{"formula": "MoRu", "sg": "P-6m2", "xc": "GGA-PBEsol", "density of states within about 0.2 eV of the Fermi level [states/eV per atom]": 0.939, "mean Fermi velocity [10⁵ m/s]": 4.819}
{"formula": "PtNi2", "sg": "No. 164", "xc": "GGA-PBEsol", "volume [Å³ per atom]": 12.3}
{"formula": "indium nitride", "sg": "No. 216", "case": "(110) surface, film thickness 10.6 Å", "xc": "GGA-PBE", "electron affinity [eV]": 4.75, "expt.": "InN (P63mc): electron affinity = 5.8 eV (approximate value)"}
{"formula": "In4As3Sb", "sg": "No. 121", "xc": "GGA-PBE", "remark": "doubtful: it includes the strain energy of another functional's geometry", "formation energy [eV per atom]": -0.20}
{"formula": "LiLaSnP2", "sg": "No. 47", "case": "neutral Sn vacancy, 30-atom cell, μi = μi(pure element)", "xc": "MACE-MPA-0 (machine-learned potential)", "formation energy [eV]": -0.39}
{"formula": "B4N3P", "sg": "No. 156", "case": "(11-20) surface, film thickness 5.4 Å", "xc": "GGA-PBEsol", "electron affinity [eV]": 4.16}
{"formula": "Ge3Si2C", "sg": "No. 8", "case": "neutral Ge vacancy (site 2 of 6), supercell of 36 atoms", "xc": "LAK", "density of states within about 0.4 eV of the Fermi level [states/eV per atom]": 0.120}
{"formula": "Hf2CuAl3", "sg": "Cm", "case": "neutral Al vacancy (next to 2 Al and 1 Cu), 36-atom cell, from the pure elements", "xc": "PET-OMat-S (machine-learned potential)", "formation energy [eV]": 2.13}
{"formula": "CsCl-type GdCd", "case": "(110) surface, film thickness 5.3 Å", "xc": "r²SCAN", "net magnetic moment [μB per atom]": 4.04}
{"formula": "Ni2GeSi", "sg": "P21", "xc": "SevenNet-0 (machine-learned potential)", "volume [Å³ per atom]": 12.1}
{"formula": "WSeTe", "case": "sheet", "xc": "GGA-PBEsol", "ionization potential [eV]": 4.85}
{"formula": "rhombohedral germanium selenide", "case": "2D form, 3L", "xc": "rev-vdW-DF2", "cleavage energy [J/m²]": 0.92}